Q: What does DFT-r2SCAN give for the beryllium-vacancy pair (Be_Ga–V_N) in wurtzite GaN (total spin moment of 0 μB in the +2 charge state and 1 μB in the +1 charge state) (remark: one charge is never the lowest (negative U); such energies were too low in their lab check)?
A: The vertical emission energy if radiative (electron capture at charge +2) is 0.87 eV and the vertical photoionization energy (hole release from charge +2) is 1.49 eV.

Q: What does DFT-r2SCAN give for a substitutional gold impurity adjacent to the vanadium interstitial in Si-I (total spin moment of 1 μB in the +1 charge state and 2 μB in the 0 charge state) (remark: may be a broken-symmetry spin state; such energies were too low in their lab check)?
A: The vertical emission energy if radiative (electron capture at charge +1) is 0.62 eV, the vertical photoionization energy (electron release from charge 0) is 0.68 eV, the vertical emission energy if radiative (hole capture at charge 0) is 0.10 eV and the vertical photoionization energy (hole release from charge +1) is 0.15 eV.

Task: estimate the DD-r2SCAN result for the arsenic-chlorine pair (As_Si–Cl_C) in 4H-SiC (C(h) and Si(h) sites, M = 1 μB (q = +1) and 0 μB (q = 0)) (remark: depends on the cell's size; such values missed their lab check).
Answer: vertical emission energy if radiative (electron capture at charge +1) 0.40 eV, vertical photoionization energy (electron release from charge 0) 1.31 eV, vertical emission energy if radiative (hole capture at charge 0) 2.19 eV and vertical photoionization energy (hole release from charge +1) 3.10 eV

Q: What does DD-r2SCAN give for aluminum-site silver in wurtzite AlN (total spin moment of 2 μB in the 0 charge state and 1 μB in the -1 charge state) (remark: such values missed their lab check)?
A: The vertical emission energy if radiative (electron capture at charge 0) is 3.89 eV, the vertical photoionization energy (electron release from charge -1) is 4.98 eV, the vertical emission energy if radiative (hole capture at charge -1) is 1.67 eV and the vertical photoionization energy (hole release from charge 0) is 2.75 eV.

Q: What does HISS give for a substitutional cobalt impurity in C (space group Fd-3m, cubic) (total spin moment of 1 μB in the 0 charge state and 2 μB in the -1 charge state) (remark: such values missed their lab check)?
A: The vertical emission energy if radiative (electron capture at charge 0) is 2.27 eV, the vertical photoionization energy (electron release from charge -1) is 2.77 eV, the vertical emission energy if radiative (hole capture at charge -1) is 3.25 eV and the vertical photoionization energy (hole release from charge 0) is 3.75 eV.

Task: estimate the DFT-r2SCAN result for the carbon-vacancy pair (C_Al–V_O) in α-Al2O3 (μ_tot(q = +3) = 0 μB, μ_tot(q = +2) = 1 μB, q = +2 in a metastable atomic configuration) (remark: it has rearranged away from the named sites; one charge is never the lowest (negative U); an unsure charge correction; such energies were too low in their lab check).
Answer: vertical emission energy if radiative (electron capture at charge +3) 2.35 eV, vertical photoionization energy (electron release from charge +2) 5.72 eV, vertical emission energy if radiative (hole capture at charge +2) 1.43 eV and vertical photoionization energy (hole release from charge +3) 4.80 eV

Q: What does HISS give for lanthanum-site vanadium in A-La2O3 (total spin moment of 1 μB in the +3 charge state and 0 μB in the +2 charge state) (remark: such values missed their lab check)?
A: The vertical emission energy if radiative (electron capture at charge +3) is 3.59 eV.

Q: What does HISS give for titanium-site iron in anatase (TiO2) (total spin moment of 4 μB in the 0 charge state and 5 μB in the -1 charge state) (remark: the host also self-traps holes; such values missed their lab check)?
A: The vertical emission energy if radiative (hole capture at charge -1) is 0.09 eV and the vertical photoionization energy (hole release from charge 0) is 2.56 eV.

Task: estimate the DFT-HSE06 result for the boron-carbon pair (B_Si–C_N) in beta-Si3N4 (space group P63/m, hexagonal) (N site in a shell of 3 Si, mean radius 1.73 Å, charge states +2 and +1 with net moments of 0 μB and 1 μB respectively) (remark: such energies were too low in their lab check).
Answer: vertical emission energy if radiative (electron capture at charge +2) 3.52 eV and vertical photoionization energy (hole release from charge +2) 2.25 eV

Task: estimate the HISS result for the phosphorus-tin pair (P_Si–Sn_Si) in α-quartz SiO2 (space group P3221, trigonal) (total spin moment of 0 μB in the +1 charge state and 1 μB in the 0 charge state) (remark: such values missed their lab check).
Answer: vertical emission energy if radiative (electron capture at charge +1) 1.27 eV, vertical photoionization energy (electron release from charge 0) 5.55 eV, vertical emission energy if radiative (hole capture at charge 0) 3.42 eV and vertical photoionization energy (hole release from charge +1) 7.70 eV

Q: What does DFT-r2SCAN give for zirconium-site platinum in monoclinic ZrO2 (μ_tot(q = -1) = 1 μB, μ_tot(q = -2) = 0 μB, q = -1 in a metastable atomic configuration) (remark: one charge is never the lowest (negative U); the host also self-traps holes; such energies were too low in their lab check)?
A: The vertical emission energy if radiative (hole capture at charge -2) is 0.75 eV and the vertical photoionization energy (hole release from charge -1) is 2.62 eV.

Q: What does DFT-HSE06 give for Te on As's site next to a vacancy of Ga in zinc-blende GaAs (space group F-43m) (net spin 2 μB at charge 0 and 1 μB at charge -1) (remark: such energies were too low in their lab check)?
A: The vertical emission energy if radiative (electron capture at charge 0) is 0.87 eV and the vertical photoionization energy (hole release from charge 0) is 0.47 eV.

Task: estimate the DD-r2SCAN result for Ti on Ga's site next to a vacancy of O in beta-Ga2O3 (space group C2/m) (on the Ga site with 6 O neighbours at a mean 2.00 Å and the O site with 4 Ga neighbours at a mean 2.01 Å, net spin 1 μB at charge +2 and 0 μB at charge +1, in a metastable form at charge +1) (remark: one charge is never the lowest (negative U); it has rearranged away from the named sites; the pair isn't bound at some charges; the host also self-traps holes; such values missed their lab check).
Answer: vertical emission energy if radiative (hole capture at charge +1) 1.99 eV

Task: estimate the HISS result for N on O's site next to a vacancy of In in bixbyite In2O3 (space group Ia-3) (on the In site with 6 O neighbours at a mean 2.19 Å, net spin 1 μB at charge +1 and 2 μB at charge 0, in a metastable form at charge +1) (remark: one charge is never the lowest (negative U); the host also self-traps holes; such values missed their lab check).
Answer: vertical emission energy if radiative (hole capture at charge 0) 0.59 eV

Q: What does DFT-HSE06 give for magnesium-site lithium in Mg1 O1 (space group Fm-3m, cubic) (total spin moment of 1 μB in the 0 charge state and 0 μB in the -1 charge state) (remark: such energies were too low in their lab check)?
A: The vertical emission energy if radiative (electron capture at charge 0) is 4.99 eV and the vertical photoionization energy (hole release from charge 0) is 1.55 eV.

Q: What does DFT-r2SCAN give for the carbon-lanthanum pair (C_O–La_Hf) in monoclinic HfO2 (at the O site with 3 Hf neighbors (average distance 2.08 Å), spin moment 1 μB in the +2 charge state and 2 μB in the +1 charge state, with the +1 charge state in a metastable structure) (remark: it has rearranged away from the named sites; one charge is never the lowest (negative U); a lower electronic state was found; the host also self-traps holes; such energies were too low in their lab check)?
A: The vertical emission energy if radiative (hole capture at charge +1) is 2.20 eV and the vertical photoionization energy (hole release from charge +2) is 4.17 eV.